PbCdSeTe (space group R3m, #160), (11-20) slab, 6.5 Å film
functional: LDA
ionization energy: 5.11 eV